formula, symmetry, system, functional, result
PbZn5Se6, "P3m1, no. 156", in the unit cell of PbZn5S6, optB88-vdW, computed VBM–CBM gap 0.31 eV
SnGeC4, "P-3m1, no. 164", -, r2SCAN meta-GGA, mean atomic volume 10.9 Å³/atom